First-principles data

PBEsol run on Heusler FeCo2In (space group Fm-3m), +3% biaxial strain in the (001) plane finished: density = 9.205 g/cm³, mean distance to the nearest neighbour = 2.569 Å, shortest distance from In to its first shell of neighbours = 2.569 Å, longest distance from In to its first shell of neighbours = 2.569 Å, strain normal to the (001) plane = -3.593 %